First-principles data

With DFT-HSE06, we obtain for Rb2CeUS4 (rubidium cerium uranium sulfide) (space group P2/m) a calculated bandgap of 0.78 eV. Calculations on Zr2NiGeSi (space group C2/m) with DFT-HSE06 yield a calculated bandgap of 0.00 eV.